First-principles data

## Cr2Pt6B in Fm-3m
r2SCAN meta-GGA results
plasma frequency: 4.03 eV
root-mean-square Fermi velocity: 3.28 ×10⁵ m/s
λ × ρ_0: 11.7 ×10⁻¹⁶ Ω m²
transport spin polarization: 51 %

## tetragonal Sc2CoPt in P4/mmm, No. 123
r2SCAN meta-GGA results
imaginary part of the interband dielectric function at 0.5 eV: 16
imaginary part of the interband dielectric function at 0.75 eV: 11
imaginary part of the interband dielectric function at 1 eV: 15
imaginary part of the interband dielectric function at 1.25 eV: 18
imaginary part of the interband dielectric function at 1.5 eV: 16
imaginary part of the interband dielectric function at 2 eV: 11